First-principles data

HSE06 predicts that K3Cd2ZnSb3 (space group Cmcm, orthorhombic) has a calculated bandgap energy of 1.01 eV.